Calculated properties

[MS2] LaFe2Pb2 [I4/mmm, tetragonal]: net moment = 1.07 μB per atom
[LDA] CrTiCN [P4/mmm, tetragonal] (remark: not the ground state): net moment = 0.35 μB per atom
[PBE] Hf2WVO8 [C2/m, monoclinic], biaxial ε∥ = -3%, (001) plane: net moment = 0.25 μB per atom
[revPBE] MnPdNi6 [P4/mmm, tetragonal]: net moment = 0.93 μB per atom